Calculated properties

DFT-HSE06 predicts that Mg on Hf's site next to Sr on Hf's site in HfZrO4 in Pc (an ordered alloy) (remark: the host may rearrange around Mg_Hf(0)) has a pair binding energy (energy released on pairing) for neutral defects of 1.35 eV.
DFT-r2SCAN gives the (100) surface of MgHf2Pt2 in P4/mbm (ending in half a plane of Mg over Pt) a surface formation energy of 1.8 J/m².